Relaxed structures from a DFT study of Cu at the Σ19 (331)[1-10] symmetric tilt grain boundary in fcc Al

They can include metastable forms and reference structures, such as a clean host or a free molecule. Learned potentials proposed many of the starting structures, and made any amorphous part.

A bicrystal and its third vector (Al150Cu), relaxed in r2SCAN:
151
Lattice="7.0616 -6.1562 0 7.0616 6.1562 0 0 0 28.2089" pbc="T T T"
Al 2.848 -1.573 0
Al 5.673 -1.568 0
Al 8.498 -1.573 0
Al 11.323 -1.568 0
Al 7.086 4.583 0
Al 1.437 0.63 1.279
Al 4.26 0.635 1.28
Al 7.086 0.636 1.28
Al 9.91 0.636 1.28
Al 12.736 0.635 1.28
Al 4.26 -3.216 1.89
Al 7.085 -3.217 1.885
Al 9.911 -3.217 1.885
Al 5.675 2.94 1.89
Al 8.498 2.941 1.888
Al 2.849 -1.018 2.928
Al 5.673 -1.016 2.926
Al 8.498 -1.017 2.929
Al 11.323 -1.016 2.927
Al 7.086 5.138 2.928
Al 5.673 -4.839 3.877
Al 8.499 -4.841 3.871
Al 4.263 1.317 3.877
Al 7.087 1.32 3.88
Al 9.91 1.32 3.88
Al 4.261 -2.605 4.719
Al 7.085 -2.603 4.713
Al 9.912 -2.603 4.713
Al 5.674 3.551 4.719
Al 8.499 3.554 4.72
Al 2.85 -0.328 5.646
Al 5.673 -0.322 5.647
Al 11.324 -0.322 5.647
Al 7.086 5.828 5.646
Al 8.499 -0.324 5.65
Al 5.674 -4.2 6.581
Al 8.499 -4.205 6.559
Al 4.262 1.956 6.581
Al 7.089 1.957 6.586
Al 9.909 1.957 6.586
Al 4.26 -1.941 7.469
Al 7.084 -1.934 7.457
Al 9.914 -1.934 7.457
Al 5.677 4.215 7.469
Al 8.499 4.218 7.474
Al 7.086 -5.82 8.398
Al 2.851 0.336 8.398
Al 8.499 0.347 8.411
Al 5.671 0.352 8.401
Al 11.327 0.351 8.401
Al 8.499 -3.556 9.248
Al 5.668 -3.536 9.322
Al 4.269 2.62 9.322
Al 7.093 2.622 9.338
Al 9.905 2.622 9.338
Al 4.258 -1.302 10.181
Al 7.073 -1.286 10.162
Al 9.926 -1.287 10.162
Al 5.679 4.854 10.181
Al 8.499 4.861 10.201
Al 7.069 -5.136 11.116
Al 2.869 1.02 11.116
Al 5.68 1.041 11.127
Al 8.499 1.035 11.15
Al 11.32 1.041 11.127
Al 8.499 -2.946 11.877
Al 5.656 -2.918 12.135
Al 4.281 3.238 12.137
Al 7.094 3.249 12.181
Al 9.905 3.249 12.181
Al 1.438 -0.564 12.819
Al 4.268 -0.607 12.814
Al 7.071 -0.605 12.794
Al 9.929 -0.603 12.794
Al 12.732 -0.606 12.814
Al 7.086 -4.462 14.105
Cu 8.502 -2.198 14.104
Al 5.674 1.611 14.105
Al 8.499 1.639 14.104
Al 11.324 1.612 14.104
Al 2.851 1.69 14.104
Al 1.437 -0.564 15.389
Al 4.267 -0.607 15.395
Al 7.071 -0.605 15.415
Al 9.928 -0.603 15.415
Al 12.731 -0.607 15.395
Al 7.093 3.249 16.028
Al 9.904 3.249 16.028
Al 5.655 -2.919 16.074
Al 4.279 3.238 16.071
Al 8.498 -2.946 16.332
Al 7.068 -5.137 17.093
Al 2.868 1.02 17.093
Al 5.679 1.041 17.082
Al 8.499 1.035 17.059
Al 11.319 1.041 17.083
Al 4.257 -1.302 18.028
Al 7.072 -1.286 18.047
Al 9.925 -1.287 18.047
Al 5.678 4.853 18.028
Al 8.499 4.86 18.008
Al 5.667 -3.536 18.887
Al 4.269 2.62 18.887
Al 7.093 2.621 18.871
Al 9.904 2.622 18.871
Al 8.499 -3.556 18.961
Al 7.085 -5.821 19.811
Al 2.85 0.336 19.811
Al 8.499 0.347 19.798
Al 5.671 0.351 19.808
Al 11.326 0.351 19.808
Al 4.26 -1.941 20.74
Al 5.676 4.215 20.74
Al 8.499 4.218 20.735
Al 7.084 -1.934 20.752
Al 9.914 -1.934 20.752
Al 5.674 -4.201 21.629
Al 8.498 -4.206 21.65
Al 4.262 1.956 21.628
Al 7.089 1.957 21.623
Al 9.908 1.957 21.623
Al 2.85 -0.328 22.563
Al 5.673 -0.322 22.562
Al 8.498 -0.324 22.559
Al 11.324 -0.322 22.562
Al 7.085 5.828 22.563
Al 4.261 -2.605 23.49
Al 7.085 -2.603 23.496
Al 9.912 -2.603 23.496
Al 5.674 3.551 23.49
Al 8.498 3.554 23.489
Al 5.673 -4.839 24.332
Al 8.498 -4.841 24.338
Al 4.262 1.317 24.332
Al 7.087 1.32 24.33
Al 9.91 1.32 24.33
Al 2.849 -1.018 25.281
Al 5.673 -1.016 25.283
Al 8.498 -1.016 25.281
Al 11.323 -1.016 25.283
Al 7.085 5.138 25.281
Al 4.26 -3.216 26.319
Al 7.085 -3.217 26.324
Al 9.911 -3.217 26.324
Al 5.675 2.94 26.319
Al 8.498 2.941 26.32
Al 1.437 0.63 26.93
Al 4.26 0.635 26.929
Al 7.086 0.636 26.929
Al 9.91 0.636 26.929
Al 12.736 0.635 26.929

A bicrystal and its third vector (Al150), relaxed in r2SCAN:
150
Lattice="7.0616 -6.1562 0 7.0616 6.1562 0 0 0 28.0969" pbc="T T T"
Al 2.825 -1.581 0
Al 5.649 -1.581 0
Al 8.474 -1.581 0
Al 11.299 -1.581 0
Al 7.062 4.575 0
Al 1.412 0.625 1.281
Al 4.237 0.625 1.281
Al 7.062 0.625 1.281
Al 9.886 0.625 1.281
Al 12.711 0.625 1.281
Al 4.237 -3.226 1.888
Al 7.062 -3.226 1.888
Al 9.886 -3.226 1.888
Al 5.649 2.93 1.888
Al 8.474 2.93 1.888
Al 2.825 -1.026 2.928
Al 5.649 -1.026 2.928
Al 8.474 -1.026 2.928
Al 11.299 -1.026 2.928
Al 7.062 5.13 2.928
Al 5.649 -4.848 3.88
Al 8.474 -4.848 3.88
Al 4.237 1.309 3.88
Al 7.062 1.309 3.88
Al 9.886 1.309 3.88
Al 4.237 -2.613 4.718
Al 7.062 -2.613 4.718
Al 9.886 -2.613 4.718
Al 5.649 3.543 4.718
Al 8.474 3.543 4.718
Al 2.825 -0.335 5.648
Al 5.649 -0.335 5.648
Al 8.474 -0.335 5.648
Al 11.299 -0.335 5.648
Al 7.062 5.821 5.648
Al 5.649 -4.208 6.585
Al 8.474 -4.208 6.585
Al 4.237 1.948 6.585
Al 7.062 1.948 6.585
Al 9.886 1.948 6.585
Al 4.237 -1.948 7.463
Al 7.062 -1.948 7.463
Al 9.886 -1.948 7.463
Al 5.649 4.208 7.463
Al 8.474 4.208 7.463
Al 7.062 -5.821 8.4
Al 2.825 0.335 8.4
Al 5.649 0.335 8.4
Al 8.474 0.335 8.4
Al 11.299 0.335 8.4
Al 5.649 -3.543 9.331
Al 8.474 -3.543 9.331
Al 4.237 2.613 9.331
Al 7.062 2.613 9.331
Al 9.886 2.613 9.331
Al 4.237 -1.309 10.168
Al 7.062 -1.309 10.168
Al 9.886 -1.309 10.168
Al 5.649 4.848 10.168
Al 8.474 4.848 10.168
Al 7.062 -5.13 11.12
Al 2.825 1.026 11.12
Al 5.649 1.026 11.12
Al 8.474 1.026 11.12
Al 11.299 1.026 11.12
Al 5.649 -2.93 12.16
Al 8.474 -2.93 12.16
Al 4.237 3.226 12.16
Al 7.062 3.226 12.16
Al 9.886 3.226 12.16
Al 1.412 -0.625 12.767
Al 4.237 -0.625 12.767
Al 7.062 -0.625 12.767
Al 9.886 -0.625 12.767
Al 12.711 -0.625 12.767
Al 7.062 -4.575 14.048
Al 2.825 1.581 14.048
Al 5.649 1.581 14.048
Al 8.474 1.581 14.048
Al 11.299 1.581 14.048
Al 1.412 -0.625 15.33
Al 4.237 -0.625 15.33
Al 7.062 -0.625 15.33
Al 9.886 -0.625 15.33
Al 12.711 -0.625 15.33
Al 5.649 -2.93 15.937
Al 8.474 -2.93 15.937
Al 4.237 3.226 15.937
Al 7.062 3.226 15.937
Al 9.886 3.226 15.937
Al 7.062 -5.13 16.977
Al 2.825 1.026 16.977
Al 5.649 1.026 16.977
Al 8.474 1.026 16.977
Al 11.299 1.026 16.977
Al 4.237 -1.309 17.929
Al 7.062 -1.309 17.929
Al 9.886 -1.309 17.929
Al 5.649 4.848 17.929
Al 8.474 4.848 17.929
Al 5.649 -3.543 18.766
Al 8.474 -3.543 18.766
Al 4.237 2.613 18.766
Al 7.062 2.613 18.766
Al 9.886 2.613 18.766
Al 7.062 -5.821 19.697
Al 2.825 0.335 19.697
Al 5.649 0.335 19.697
Al 8.474 0.335 19.697
Al 11.299 0.335 19.697
Al 4.237 -1.948 20.634
Al 7.062 -1.948 20.634
Al 9.886 -1.948 20.634
Al 5.649 4.208 20.634
Al 8.474 4.208 20.634
Al 5.649 -4.208 21.512
Al 8.474 -4.208 21.512
Al 4.237 1.948 21.512
Al 7.062 1.948 21.512
Al 9.886 1.948 21.512
Al 2.825 -0.335 22.449
Al 5.649 -0.335 22.449
Al 8.474 -0.335 22.449
Al 11.299 -0.335 22.449
Al 7.062 5.821 22.449
Al 4.237 -2.613 23.379
Al 7.062 -2.613 23.379
Al 9.886 -2.613 23.379
Al 5.649 3.543 23.379
Al 8.474 3.543 23.379
Al 5.649 -4.848 24.217
Al 8.474 -4.848 24.217
Al 4.237 1.309 24.217
Al 7.062 1.309 24.217
Al 9.886 1.309 24.217
Al 2.825 -1.026 25.169
Al 5.649 -1.026 25.169
Al 8.474 -1.026 25.169
Al 11.299 -1.026 25.169
Al 7.062 5.13 25.169
Al 4.237 -3.226 26.209
Al 7.062 -3.226 26.209
Al 9.886 -3.226 26.209
Al 5.649 2.93 26.209
Al 8.474 2.93 26.209
Al 1.412 0.625 26.816
Al 4.237 0.625 26.816
Al 7.062 0.625 26.816
Al 9.886 0.625 26.816
Al 12.711 0.625 26.816

A bicrystal and its third vector (Al60Cu), relaxed in r2SCAN:
61
Lattice="5.6493 0 -0.0014 1.4123 6.1562 0.0008 -0.0072 0.0056 28.3424" pbc="T T T"
Al 1.437 4.573 0.001
Al 4.26 4.574 0
Al 1.432 0.637 1.283
Al 4.256 0.637 1.284
Al 2.845 2.938 1.904
Al 5.67 2.94 1.895
Al 1.431 5.141 2.937
Al 4.254 5.139 2.933
Al 1.429 1.316 3.878
Al 4.252 1.316 3.883
Al 2.838 3.553 4.731
Al 5.661 3.553 4.724
Al 1.421 5.83 5.66
Al 4.248 5.831 5.651
Al 1.418 1.947 6.568
Al 4.243 1.948 6.582
Al 2.83 4.213 7.466
Al 5.651 4.211 7.455
Al 2.825 0.33 8.384
Al 5.646 0.329 8.401
Al 1.408 2.59 9.257
Al 4.235 2.604 9.308
Al 5.635 4.85 10.173
Al 2.822 4.862 10.184
Al 2.827 1.02 11.109
Al 5.631 1.004 11.142
Al 1.391 3.211 11.923
Al 4.212 3.239 12.118
Al 5.625 5.545 12.845
Al 2.842 5.593 12.849
Al 2.831 1.691 14.17
Al 5.637 1.743 14.171
Cu 1.458 3.964 14.172
Al 5.619 5.548 15.495
Al 2.835 5.599 15.495
Al 4.205 3.243 16.224
Al 1.383 3.216 16.422
Al 2.821 1.025 17.234
Al 5.623 1.009 17.199
Al 2.814 4.868 18.16
Al 5.627 4.855 18.168
Al 4.227 2.61 19.035
Al 1.401 2.595 19.087
Al 5.637 0.335 19.939
Al 2.817 0.336 19.959
Al 2.821 4.219 20.878
Al 5.642 4.217 20.885
Al 1.409 1.954 21.776
Al 4.234 1.955 21.761
Al 1.412 5.838 22.683
Al 4.239 5.838 22.692
Al 2.828 3.56 23.613
Al 5.652 3.561 23.617
Al 1.419 1.324 24.465
Al 4.243 1.324 24.46
Al 1.421 5.149 25.406
Al 4.244 5.148 25.41
Al 2.834 2.947 26.44
Al 5.659 2.949 26.446
Al 1.423 0.646 27.06
Al 4.247 0.646 27.059

A bicrystal and its third vector (Al60), relaxed in r2SCAN:
60
Lattice="5.6493 0 0 1.4123 6.1562 0 0 0 28.0849" pbc="T T T"
Al 1.418 4.574 0
Al 4.243 4.574 0
Al 1.42 0.637 1.285
Al 4.244 0.637 1.285
Al 2.833 2.938 1.899
Al 5.658 2.938 1.899
Al 1.418 5.141 2.934
Al 4.243 5.141 2.934
Al 1.42 1.315 3.886
Al 4.245 1.315 3.886
Al 2.83 3.551 4.725
Al 5.655 3.551 4.725
Al 1.416 5.828 5.655
Al 4.24 5.828 5.655
Al 1.412 1.95 6.585
Al 4.236 1.95 6.585
Al 2.825 4.206 7.457
Al 5.65 4.206 7.457
Al 2.821 0.329 8.387
Al 5.646 0.329 8.387
Al 1.407 2.605 9.317
Al 4.232 2.605 9.317
Al 2.817 4.841 10.157
Al 5.642 4.841 10.157
Al 2.819 1.015 11.108
Al 5.643 1.015 11.108
Al 1.404 3.218 12.144
Al 4.229 3.218 12.144
Al 2.817 5.519 12.758
Al 5.642 5.519 12.758
Al 2.819 1.582 14.042
Al 5.644 1.582 14.042
Al 2.817 5.519 15.327
Al 5.642 5.519 15.327
Al 1.404 3.218 15.941
Al 4.229 3.218 15.941
Al 2.819 1.015 16.977
Al 5.643 1.015 16.977
Al 2.817 4.841 17.928
Al 5.642 4.841 17.928
Al 1.407 2.605 18.768
Al 4.232 2.605 18.768
Al 2.821 0.329 19.698
Al 5.646 0.329 19.698
Al 2.825 4.206 20.627
Al 5.65 4.206 20.627
Al 1.412 1.95 21.5
Al 4.236 1.95 21.5
Al 1.416 5.828 22.43
Al 4.24 5.828 22.43
Al 2.83 3.551 23.36
Al 5.655 3.551 23.36
Al 1.42 1.315 24.199
Al 4.245 1.315 24.199
Al 1.418 5.141 25.15
Al 4.243 5.141 25.15
Al 2.833 2.938 26.186
Al 5.658 2.938 26.186
Al 1.42 0.637 26.8
Al 4.244 0.637 26.8

A bicrystal and its third vector (Al30Cu), relaxed in r2SCAN:
31
Lattice="2.8246 0 0 -1.4123 6.1562 0.0002 0.0005 0.0011 28.7092" pbc="T T T"
Al 1.426 4.591 0.001
Al 1.427 0.639 1.29
Al 0.015 2.945 1.903
Al 1.427 5.138 2.952
Al 1.427 1.318 3.896
Al 0.015 3.554 4.761
Al 1.427 5.834 5.691
Al 1.427 1.946 6.62
Al 0.015 4.218 7.512
Al 0.015 0.327 8.466
Al 1.427 2.596 9.327
Al 0.015 4.861 10.281
Al 0.015 1.015 11.222
Al 1.427 3.219 12.048
Al 0.015 5.613 12.999
Al 0.014 1.729 14.356
Cu 1.427 3.952 14.356
Al 0.015 5.613 15.712
Al 1.427 3.22 16.663
Al 0.015 1.016 17.489
Al 0.015 4.862 18.43
Al 1.427 2.597 19.384
Al 0.015 0.329 20.246
Al 0.015 4.22 21.199
Al 1.427 1.947 22.092
Al 1.427 5.836 23.02
Al 0.015 3.555 23.95
Al 1.427 1.319 24.815
Al 1.427 5.14 25.759
Al 0.015 2.946 26.808
Al 1.427 0.64 27.421

A bicrystal and its third vector (Al30), relaxed in r2SCAN:
{"group": "Cmcm", "cell": {"a": 2.825, "b": 12.312, "c": 28.182}, "sites": [["Al", "4c", 0, 0.3724, 0.75], ["Al", "8f", 0, 0.0523, 0.7045], ["Al", "8f", 0, 0.1072, 0.612], ["Al", "8f", 0, 0.1585, 0.5155], ["Al", "8f", 0, 0.2113, 0.0821], ["Al", "8f", 0, 0.2606, 0.1828], ["Al", "8f", 0, 0.4181, 0.6458], ["Al", "8f", 0, 0.4734, 0.5488]]}
